{"compound": "NiPS4", "space_group": "C2/m", "system": "sheet, 2 layers", "method": "HSE06", "net spin moment [Bohr magnetons per atom]": 0.17}
{"compound": "CoCuSi4", "space_group": "R-3m", "system": "As substituting for Si (10-fold site), under +4.5% of biaxial strain in the (0001) plane ({111} on the underlying cubic axes), 1 in 16", "method": "PBEsol", "a-axis length [angstrom]": 4.026, "c-axis length [angstrom]": 18.25, "average bond length at the dopant site (10 nearest neighbors) [angstrom]": 2.664, "volumetric strain based on volume per atom [%]": 0.456}
{"compound": "MgGeN2", "space_group": "P3m1", "system": "(11-20) surface, 9.6 Å film", "method": "PBE", "E_vac − E_CBM [eV]": 4.00}
{"compound": "GdCo₄Ni", "space_group": "#65", "method": "MACE-MPA-0 (machine-learned potential)", "heat of formation [eV atom⁻¹]": -0.12}
{"compound": "LuRu₂Si₂", "space_group": "#139", "method": "PBEsol", "D(E) averaged from about 0.2 eV below to about 0.2 eV above E_F [states/eV per atom]": 0.517}
{"compound": "HgZnS2", "space_group": "Cm", "system": "neutral S vacancy (next to 3 Hg and 1 Zn), under +0.5% of biaxial strain in the (10-10) plane (on the ordered crystal's own axes), 32-atom cell, from the pure elements", "method": "PBE", "remark": "doubtful: it includes the strain energy of another functional's geometry", "ΔE_f [eV]": 0.26}
{"compound": "Cs₃HF₂(001) surface", "space_group": "#71", "system": "t_film = 6.4 Å", "method": "HSE06@PBE", "theoretical E_gap [eV]": 3.64}
{"compound": "PbSnO₂", "space_group": "#99", "system": "nanosheet, 1 monolayer", "method": "HSE06@PBE", "theoretical E_gap [eV]": 3.47}
{"compound": "PtGa₂", "space_group": "#139", "system": "substitutional Pb on the Ga site, -0.8% biaxial strain in the (001) plane, 1/16 doping", "method": "MACE-MPA-0 (machine-learned potential)", "ΔE_sub [eV]": 1.18}
{"compound": "TiSnSSe₃", "space_group": "#8", "system": "nanosheet, 1 monolayer", "method": "PBE+D3(BJ)", "energy of cleavage [J/m²]": 0.38}
{"compound": "CuZn(112̄0) surface", "space_group": "#166", "system": "t_film = 3.9 Å", "method": "r2SCAN", "surface formation energy [J/m²]": 1.47}
{"compound": "TiSi2-type TiGe₂(100) surface", "system": "t_film = 6.2 Å", "method": "LDA", "work function Φ [eV]": 4.28}